Relaxed structures from a DFT study of the reaction PCl2* → PCl* + Cl* (decomposition of an adsorbed fragment; the group's Cl moves to a surface Ge atom that is two bonds from its site, and its P atom bonds to a surface Ge atom that is bonded to its site) at neighbouring atoms of two dimers in one row (Ge-PCl2 and Ge-Cl) on otherwise clean Ge(001)-2×1

They can include metastable forms and reference structures, such as a clean host or a free molecule. Learned potentials proposed many of the starting structures, and made any amorphous part.

A slab (Cl3Ge112H32P), relaxed in r2SCAN+rVV10 with the first 64 atoms held:
148
Lattice="16.001 0 0 0 16.001 0 0 0 25" pbc="T T F"
H 2 0.829 6
H 6 0.829 6
H 10.001 0.829 6
H 14.001 0.829 6
H 2 3.171 6
H 6 3.171 6
H 10.001 3.171 6
H 14.001 3.171 6
H 2 4.829 6
H 6 4.829 6
H 10.001 4.829 6
H 14.001 4.829 6
H 2 7.171 6
H 6 7.171 6
H 10.001 7.171 6
H 14.001 7.171 6
H 2 8.83 6
H 6 8.83 6
H 10.001 8.83 6
H 14.001 8.83 6
H 2 11.172 6
H 6 11.172 6
H 10.001 11.172 6
H 14.001 11.172 6
H 2 12.83 6
H 6 12.83 6
H 10.001 12.83 6
H 14.001 12.83 6
H 2 15.172 6
H 6 15.172 6
H 10.001 15.172 6
H 14.001 15.172 6
Ge 2 2 7
Ge 6 2 7
Ge 10.001 2 7
Ge 14.001 2 7
Ge 2 6 7
Ge 6 6 7
Ge 10.001 6 7
Ge 14.001 6 7
Ge 2 10.001 7
Ge 6 10.001 7
Ge 10.001 10.001 7
Ge 14.001 10.001 7
Ge 2 14.001 7
Ge 6 14.001 7
Ge 10.001 14.001 7
Ge 14.001 14.001 7
Ge 0 2 8.414
Ge 4 2 8.414
Ge 8.001 2 8.414
Ge 12.001 2 8.414
Ge 0 6 8.414
Ge 4 6 8.414
Ge 8.001 6 8.414
Ge 12.001 6 8.414
Ge 0 10.001 8.414
Ge 4 10.001 8.414
Ge 8.001 10.001 8.414
Ge 12.001 10.001 8.414
Ge 0 14.001 8.414
Ge 4 14.001 8.414
Ge 8.001 14.001 8.414
Ge 12.001 14.001 8.414
Ge 4.023 0 9.833
Ge 7.942 0 9.832
Ge 12.016 0.003 9.825
Ge 4.056 3.997 9.819
Ge 7.968 4.004 9.823
Ge 12.05 4.007 9.832
Ge 15.99 3.999 9.821
Ge 4.02 7.999 9.825
Ge 7.962 7.997 9.833
Ge 12.03 7.998 9.82
Ge 15.95 8.002 9.821
Ge 4.05 12.005 9.814
Ge 7.982 12.005 9.822
Ge 12.062 12.003 9.822
Ge 15.982 12.001 9.829
Ge 15.947 15.996 9.818
Ge 2.03 3.997 11.148
Ge 1.976 8.002 11.149
Ge 2.028 12.003 11.146
Ge 10.03 12.041 11.131
Ge 1.972 15.997 11.146
Ge 10 3.999 11.152
Ge 10.002 8.019 11.159
Ge 9.976 15.994 11.15
Ge 6.015 3.975 11.329
Ge 14.028 3.987 11.319
Ge 5.985 7.997 11.324
Ge 13.984 8.011 11.323
Ge 6.012 12.024 11.307
Ge 14.023 11.998 11.335
Ge 5.981 15.997 11.349
Ge 13.981 15.974 11.314
Ge 2.003 1.997 12.537
Ge 9.97 2.011 12.521
Ge 2.006 6 12.534
Ge 1.994 10.003 12.538
Ge 10.014 10.029 12.496
Ge 1.997 13.999 12.542
Ge 10.046 6.026 12.551
Ge 9.971 14.016 12.561
Ge 5.962 10.019 12.744
Ge 6.028 1.993 12.826
Ge 14.032 1.973 12.758
Ge 5.982 5.986 12.77
Ge 14.052 5.994 12.76
Ge 13.982 9.999 12.8
Ge 6.012 13.996 12.811
Ge 13.977 13.992 12.806
Ge 11.928 1.941 14.039
Ge 8.082 10.123 13.994
Ge 0.09 1.853 14.135
Ge 3.918 2.118 14.127
Ge 3.914 5.861 14.133
Ge 8.084 5.861 14.086
Ge 11.97 5.894 14.09
Ge 0.105 6.119 14.136
Ge 0.076 9.868 14.129
Ge 3.91 10.141 14.134
Ge 11.863 10.16 14.104
Ge 3.917 13.862 14.134
Ge 0.075 14.12 14.127
Ge 8.106 14.067 14.139
Ge 8.129 1.891 14.154
Ge 11.896 13.793 14.16
Ge 0.986 3.981 14.919
Ge 3.024 8.002 14.908
Ge 0.983 11.995 14.917
Ge 10.932 15.894 14.919
Ge 3.013 15.99 14.915
Ge 8.528 8.02 15.101
Ge 11.408 8.005 15.171
Ge 11.186 3.904 15.29
Ge 8.863 12.037 15.323
Ge 8.662 3.931 15.502
Ge 3.381 3.986 15.746
Ge 0.629 7.999 15.744
Ge 0.621 15.984 15.748
Ge 8.561 15.974 15.716
Ge 3.376 12.002 15.76
Ge 11.394 11.953 15.822
P 9.931 8.179 16.945
Cl 12.171 3.792 17.248
Cl 7.79 11.918 17.246
Cl 9.755 6.327 17.83

A slab (Cl3Ge112H32P), relaxed in r2SCAN+rVV10 with the first 64 atoms held:
148
Lattice="16.001 0 0 0 16.001 0 0 0 25" pbc="T T F"
H 2 0.829 6
H 6 0.829 6
H 10.001 0.829 6
H 14.001 0.829 6
H 2 3.171 6
H 6 3.171 6
H 10.001 3.171 6
H 14.001 3.171 6
H 2 4.829 6
H 6 4.829 6
H 10.001 4.829 6
H 14.001 4.829 6
H 2 7.171 6
H 6 7.171 6
H 10.001 7.171 6
H 14.001 7.171 6
H 2 8.83 6
H 6 8.83 6
H 10.001 8.83 6
H 14.001 8.83 6
H 2 11.172 6
H 6 11.172 6
H 10.001 11.172 6
H 14.001 11.172 6
H 2 12.83 6
H 6 12.83 6
H 10.001 12.83 6
H 14.001 12.83 6
H 2 15.172 6
H 6 15.172 6
H 10.001 15.172 6
H 14.001 15.172 6
Ge 2 2 7
Ge 6 2 7
Ge 10.001 2 7
Ge 14.001 2 7
Ge 2 6 7
Ge 6 6 7
Ge 10.001 6 7
Ge 14.001 6 7
Ge 2 10.001 7
Ge 6 10.001 7
Ge 10.001 10.001 7
Ge 14.001 10.001 7
Ge 2 14.001 7
Ge 6 14.001 7
Ge 10.001 14.001 7
Ge 14.001 14.001 7
Ge 0 2 8.414
Ge 4 2 8.414
Ge 8.001 2 8.414
Ge 12.001 2 8.414
Ge 0 6 8.414
Ge 4 6 8.414
Ge 8.001 6 8.414
Ge 12.001 6 8.414
Ge 0 10.001 8.414
Ge 4 10.001 8.414
Ge 8.001 10.001 8.414
Ge 12.001 10.001 8.414
Ge 0 14.001 8.414
Ge 4 14.001 8.414
Ge 8.001 14.001 8.414
Ge 12.001 14.001 8.414
Ge 4.018 0.001 9.835
Ge 7.949 0.001 9.838
Ge 12.004 0.005 9.833
Ge 15.933 -0.001 9.824
Ge 4.046 3.994 9.811
Ge 7.983 4.001 9.816
Ge 12.073 3.997 9.816
Ge 15.988 3.996 9.814
Ge 4.008 8.005 9.817
Ge 7.966 7.998 9.829
Ge 12.041 8.005 9.813
Ge 15.946 8.004 9.82
Ge 4.057 12.002 9.825
Ge 7.983 12.001 9.827
Ge 12.045 11.995 9.837
Ge 15.98 12.002 9.827
Ge 2.024 3.992 11.14
Ge 10.028 3.97 11.127
Ge 1.972 8.005 11.147
Ge 10.01 8.041 11.148
Ge 2.027 12.002 11.147
Ge 1.963 15.996 11.147
Ge 9.972 -0.001 11.184
Ge 10.007 12.009 11.171
Ge 6.012 3.97 11.301
Ge 14.042 3.985 11.319
Ge 5.977 8.019 11.302
Ge 13.987 8.017 11.328
Ge 6.025 12.021 11.33
Ge 14.022 12.007 11.331
Ge 5.98 15.993 11.347
Ge 13.964 15.992 11.328
Ge 10.248 5.994 12.439
Ge 1.987 1.998 12.536
Ge 2.011 5.995 12.517
Ge 1.989 10.003 12.542
Ge 1.994 13.999 12.544
Ge 9.981 2.017 12.571
Ge 10.011 10.006 12.572
Ge 9.976 14.004 12.569
Ge 5.897 5.992 12.71
Ge 5.987 2.003 12.811
Ge 13.979 1.99 12.785
Ge 14.056 5.995 12.75
Ge 5.962 10.006 12.779
Ge 13.979 10.016 12.798
Ge 6.019 14.002 12.827
Ge 13.967 14 12.802
Ge 8.132 5.986 13.758
Ge 0.064 1.854 14.123
Ge 3.893 2.125 14.134
Ge 11.904 2.123 14.141
Ge 12.02 5.825 14.12
Ge 3.88 5.865 14.148
Ge 0.11 6.123 14.112
Ge 0.07 9.872 14.128
Ge 3.899 10.144 14.144
Ge 8.053 10.103 14.103
Ge 11.894 10.18 14.141
Ge 3.914 13.866 14.137
Ge 0.066 14.121 14.124
Ge 8.074 1.863 14.166
Ge 11.891 13.83 14.163
Ge 8.118 14.095 14.153
Ge 0.968 3.979 14.903
Ge 3.002 8.013 14.918
Ge 0.976 11.998 14.919
Ge 3 15.99 14.917
Ge 10.991 15.982 14.906
Ge 9.018 4.013 15.064
Ge 8.913 7.976 15.067
Ge 11.441 7.973 15.152
Ge 8.888 12.065 15.377
Ge 0.61 7.994 15.74
Ge 0.608 15.989 15.738
Ge 3.352 3.987 15.755
Ge 11.49 4.02 15.78
Ge 3.37 12.009 15.766
Ge 8.624 15.987 15.762
Ge 11.431 11.99 15.854
P 8.261 6.023 16.317
Cl 6.241 6.087 16.741
Cl 11.89 7.931 17.297
Cl 7.831 12.012 17.308

A slab (Cl3Ge112H34P), relaxed in r2SCAN+rVV10 with the first 64 atoms held:
150
Lattice="16.001 0 0 0 16.001 0 0 0 25" pbc="T T F"
H 2 0.829 6
H 6 0.829 6
H 10.001 0.829 6
H 14.001 0.829 6
H 2 3.171 6
H 6 3.171 6
H 10.001 3.171 6
H 14.001 3.171 6
H 2 4.829 6
H 6 4.829 6
H 10.001 4.829 6
H 14.001 4.829 6
H 2 7.171 6
H 6 7.171 6
H 10.001 7.171 6
H 14.001 7.171 6
H 2 8.83 6
H 6 8.83 6
H 10.001 8.83 6
H 14.001 8.83 6
H 2 11.172 6
H 6 11.172 6
H 10.001 11.172 6
H 14.001 11.172 6
H 2 12.83 6
H 6 12.83 6
H 10.001 12.83 6
H 14.001 12.83 6
H 2 15.172 6
H 6 15.172 6
H 10.001 15.172 6
H 14.001 15.172 6
Ge 2 2 7
Ge 6 2 7
Ge 10.001 2 7
Ge 14.001 2 7
Ge 2 6 7
Ge 6 6 7
Ge 10.001 6 7
Ge 14.001 6 7
Ge 2 10.001 7
Ge 6 10.001 7
Ge 10.001 10.001 7
Ge 14.001 10.001 7
Ge 2 14.001 7
Ge 6 14.001 7
Ge 10.001 14.001 7
Ge 14.001 14.001 7
Ge 0 2 8.414
Ge 4 2 8.414
Ge 8.001 2 8.414
Ge 12.001 2 8.414
Ge 0 6 8.414
Ge 4 6 8.414
Ge 8.001 6 8.414
Ge 12.001 6 8.414
Ge 0 10.001 8.414
Ge 4 10.001 8.414
Ge 8.001 10.001 8.414
Ge 12.001 10.001 8.414
Ge 0 14.001 8.414
Ge 4 14.001 8.414
Ge 8.001 14.001 8.414
Ge 12.001 14.001 8.414
Ge 4.022 0 9.827
Ge 7.945 -0.001 9.823
Ge 12.018 0 9.815
Ge 15.953 -0.001 9.816
Ge 4.059 4 9.825
Ge 7.974 3.997 9.814
Ge 12.047 3.998 9.819
Ge 15.984 4.002 9.829
Ge 4.023 7.998 9.831
Ge 7.968 7.999 9.837
Ge 12.011 7.998 9.829
Ge 15.944 8 9.826
Ge 4.055 12.003 9.82
Ge 7.977 12.007 9.814
Ge 12.05 12.004 9.819
Ge 15.987 12.002 9.827
Ge 1.976 0.001 11.147
Ge 10.011 3.997 11.129
Ge 1.974 8.001 11.15
Ge 2.03 12.001 11.149
Ge 10.016 12.01 11.13
Ge 9.984 15.997 11.136
Ge 2.029 4.003 11.151
Ge 9.993 7.993 11.189
Ge 5.979 0.004 11.335
Ge 6.026 3.992 11.332
Ge 14.012 4.008 11.325
Ge 5.992 7.995 11.333
Ge 13.973 8.003 11.328
Ge 6.021 12.015 11.319
Ge 14.017 12 11.321
Ge 13.982 15.999 11.304
Ge 1.998 2 12.538
Ge 9.949 1.993 12.494
Ge 2 6.003 12.544
Ge 9.995 5.968 12.541
Ge 2 10.001 12.54
Ge 10.002 10.026 12.514
Ge 2.002 14.003 12.538
Ge 9.964 14.008 12.516
Ge 6.011 1.997 12.806
Ge 14.028 1.992 12.762
Ge 5.996 5.994 12.8
Ge 14.011 6.003 12.8
Ge 5.976 10.011 12.769
Ge 14.014 10.006 12.789
Ge 6.005 14.008 12.798
Ge 14.022 14.007 12.771
Ge 11.903 1.998 14.024
Ge 8.09 10.037 14.042
Ge 0.089 1.866 14.139
Ge 8.117 1.89 14.12
Ge 3.913 2.13 14.129
Ge 3.912 5.868 14.141
Ge 8.111 5.935 14.108
Ge 11.89 5.964 14.102
Ge 0.091 6.133 14.144
Ge 0.089 9.868 14.139
Ge 11.892 10.046 14.069
Ge 3.911 10.135 14.137
Ge 3.917 13.872 14.132
Ge 11.911 13.971 14.072
Ge 0.091 14.129 14.136
Ge 8.106 14.135 14.117
Ge 3.014 0 14.918
Ge 0.982 3.999 14.926
Ge 3.019 8.002 14.926
Ge 0.992 11.998 14.92
Ge 10.89 15.994 14.955
Ge 8.728 8.015 15.22
Ge 11.242 8.018 15.238
Ge 11.197 3.947 15.322
Ge 8.725 12.058 15.271
Ge 8.692 3.919 15.371
Ge 11.224 12.011 15.358
Ge 8.516 0.006 15.757
Ge 3.375 3.994 15.752
Ge 0.622 8.002 15.762
Ge 3.385 12.007 15.756
Ge 0.62 15.998 15.755
H 8.208 3.919 16.826
H 11.74 12.042 16.802
P 9.963 8.303 17.209
Cl 12.124 3.736 17.29
Cl 7.979 11.999 17.326
Cl 9.935 6.429 18.088

A slab (Cl3Ge112H32P), relaxed in r2SCAN+rVV10 with the first 64 atoms held:
148
Lattice="16.001 0 0 0 16.001 0 0 0 25" pbc="T T F"
H 2 0.829 6
H 6 0.829 6
H 10.001 0.829 6
H 14.001 0.829 6
H 2 3.171 6
H 6 3.171 6
H 10.001 3.171 6
H 14.001 3.171 6
H 2 4.829 6
H 6 4.829 6
H 10.001 4.829 6
H 14.001 4.829 6
H 2 7.171 6
H 6 7.171 6
H 10.001 7.171 6
H 14.001 7.171 6
H 2 8.83 6
H 6 8.83 6
H 10.001 8.83 6
H 14.001 8.83 6
H 2 11.172 6
H 6 11.172 6
H 10.001 11.172 6
H 14.001 11.172 6
H 2 12.83 6
H 6 12.83 6
H 10.001 12.83 6
H 14.001 12.83 6
H 2 15.172 6
H 6 15.172 6
H 10.001 15.172 6
H 14.001 15.172 6
Ge 2 2 7
Ge 6 2 7
Ge 10.001 2 7
Ge 14.001 2 7
Ge 2 6 7
Ge 6 6 7
Ge 10.001 6 7
Ge 14.001 6 7
Ge 2 10.001 7
Ge 6 10.001 7
Ge 10.001 10.001 7
Ge 14.001 10.001 7
Ge 2 14.001 7
Ge 6 14.001 7
Ge 10.001 14.001 7
Ge 14.001 14.001 7
Ge 0 2 8.414
Ge 4 2 8.414
Ge 8.001 2 8.414
Ge 12.001 2 8.414
Ge 0 6 8.414
Ge 4 6 8.414
Ge 8.001 6 8.414
Ge 12.001 6 8.414
Ge 0 10.001 8.414
Ge 4 10.001 8.414
Ge 8.001 10.001 8.414
Ge 12.001 10.001 8.414
Ge 0 14.001 8.414
Ge 4 14.001 8.414
Ge 8.001 14.001 8.414
Ge 12.001 14.001 8.414
Ge 4.022 0 9.831
Ge 7.945 -0.001 9.831
Ge 12.015 0.002 9.825
Ge 4.054 3.997 9.82
Ge 7.97 4.003 9.82
Ge 12.049 4.004 9.828
Ge 15.988 4 9.823
Ge 4.018 7.999 9.825
Ge 7.963 7.997 9.831
Ge 12.026 7.998 9.821
Ge 15.949 8.002 9.822
Ge 4.052 12.005 9.816
Ge 7.984 12.005 9.822
Ge 12.061 12.003 9.823
Ge 15.984 12.001 9.828
Ge 15.948 15.996 9.819
Ge 2.028 3.997 11.149
Ge 10.004 3.998 11.144
Ge 2.029 12.003 11.147
Ge 10.028 12.038 11.136
Ge 1.972 15.997 11.147
Ge 1.975 8.003 11.15
Ge 9.999 8.016 11.16
Ge 9.978 15.992 11.154
Ge 6.017 3.978 11.327
Ge 14.024 3.99 11.32
Ge 5.986 8.001 11.321
Ge 13.982 8.014 11.323
Ge 6.014 12.025 11.31
Ge 14.024 12.001 11.332
Ge 5.98 15.994 11.344
Ge 13.981 15.975 11.313
Ge 2 1.997 12.538
Ge 9.967 2.008 12.517
Ge 2.004 6 12.535
Ge 10.03 6.011 12.537
Ge 1.996 10.004 12.54
Ge 10.017 10.028 12.501
Ge 1.999 14 12.544
Ge 9.974 14.014 12.561
Ge 5.964 10.02 12.748
Ge 6.012 1.991 12.813
Ge 14.034 1.975 12.757
Ge 5.973 5.99 12.768
Ge 14.047 5.998 12.764
Ge 13.985 10.004 12.799
Ge 6.015 13.997 12.813
Ge 13.98 13.995 12.804
Ge 11.924 1.934 14.032
Ge 8.086 10.135 14
Ge 0.09 1.855 14.138
Ge 8.111 1.856 14.138
Ge 3.913 2.12 14.129
Ge 3.909 5.865 14.137
Ge 8.082 5.9 14.074
Ge 11.952 5.921 14.081
Ge 0.103 6.124 14.138
Ge 0.078 9.872 14.13
Ge 3.911 10.142 14.138
Ge 11.872 10.187 14.108
Ge 3.918 13.864 14.136
Ge 0.077 14.123 14.129
Ge 8.11 14.074 14.142
Ge 11.9 13.796 14.158
Ge 0.985 3.986 14.923
Ge 3.021 8.006 14.913
Ge 0.985 11.999 14.92
Ge 10.933 15.891 14.928
Ge 3.012 15.991 14.92
Ge 8.577 8.041 15.114
Ge 11.382 8.031 15.161
Ge 11.224 3.909 15.286
Ge 8.873 12.048 15.33
Ge 8.702 3.918 15.388
Ge 0.627 8.003 15.747
Ge 8.559 15.969 15.735
Ge 3.38 3.988 15.751
Ge 3.378 12.005 15.763
Ge 11.405 11.97 15.835
Ge 0.619 15.985 15.752
P 9.942 8.191 16.99
Cl 12.17 3.771 17.257
Cl 7.8 11.925 17.253
Cl 9.811 6.309 17.822
